| Compound | Space group | Functional | Remark | ΔH_mix relative to Ag3Cu3In2 (Pmm2) and Ag3Au3In2 (Pmm2) [meV atom⁻¹] |
|---|---|---|---|---|
| Ag3Cu2AuIn2 | #25 | PW91 | doubtful: it includes the strain energy of another functional's geometry | -6.376 |